First-principles data

| formula | system | theory | remark | result |
|---|---|---|---|---|
| Cu(001)–Ir(001) junction of two fcc metals | listed from the bottom up, coherent, strained by up to 3.8%, close-packed rows parallel | PBEsol+SOC + Landauer transport | the same calculation in r2SCAN missed its lab check; an idealized interface | specific resistance 0.693 fΩ m²; mean electron reflection probability for incidence from the lower Cu 34.4 %; average electron reflection coefficient, incident from the top Ir 65.0 %; Landauer G/A 0.7167 ×10¹⁵ S/m² |
| solid Ga2(C6H9F3NO)2(Me)4 (C6H9F3NO has SMILES CC(C)(C)N=C([O-])C(F)(F)F) | ordered model of a disordered molecular solid, space group P21/c, 2 formula units in the primitive cell, assumed isostructural with the aluminum analog | rev-vdW-DF2 | - | mean bond length ⟨d(Ga–N)⟩ 2.165 Å; mean bond length ⟨d(Ga–O)⟩ 2.310 Å; mean bond length ⟨d(Ga–C)⟩ 1.959 Å; shortest intermolecular H···H distance 2.23 Å; shortest C···H contact between neighbouring molecules 2.87 Å; shortest N···H contact between neighbouring molecules 2.85 Å |
| hexagonal GaN | boron substituting for nitrogen | r2SCAN | - | Q_Bader(B), q = +4 2.20 e; Q_Bader(B), q = 0 -0.89 e; Q_Bader(B), q = -1 -0.99 e; Q_Bader(B), q = -2 -1.04 e |
| Mo(110), with half a layer of O in threefold hollows (2×1) | reaction Hf(NMe2)4 → C8H23HfN4* + H* (by C-H scission, on the surface's metal atoms; Hf(NMe2)4 = tetrakis(dimethylamido)hafnium), 1.12 nm² cell | RPBE//r2SCAN+rVV10 | not checked against measurements; other bonds change too | energy of the adsorbed products relative to the separated reactants, with surface annealing 0.66 eV |
| cleavage of bromine from surface-bound SiBr2N(CH3)2, with SiBrN(CH3)2 and Br both staying adsorbed, on C54-TiSi2(111) terminated by silicon | - | r2SCAN+rVV10//rev-vdW-DF2 | not checked against measurements | ΔE of reaction with adsorbates at infinite separation 0.20 eV |
| TiCl4 adsorbed on single-layer MoS2 without a substrate | molecularly adsorbed at 0.72 per nm² | r2SCAN+rVV10 | - | net Bader charge of the adsorbate -0.01 e; adsorption-induced vacuum level shift 0.00 eV |
| C2H2/NH-terminated TiN(111), NH filling the next N layer | molecularly adsorbed at 1.08 per nm² | rev-vdW-DF2 | not checked against measurements; an idealized termination | binding energy to the surface (negative if bound) -0.76 eV |
| amorphous InGaZnO4 | Zn atom (bonded to 4 O; 2.85 Å from the defect) at an O vacancy (charge +2; the missing O was bonded to 1 Ga and 2 Zn; nearest metals Zn at 2.6 Å, Zn at 2.8 Å, Zn at 2.9 Å, Ga at 2.9 Å and Ga at 3.5 Å) | r2SCAN | not checked against measurements; a learned potential made the glass; without the cell's charged background, about 0.2 eV higher per unit of positive charge; with the core hole its sign may differ | initial-state Zn 1s core-level binding energy shift relative to the Zn average in the defect-free film 0.05 eV; initial-state Zn 1s core-level binding energy shift relative to the same atom in the defect-free structure 0.21 eV |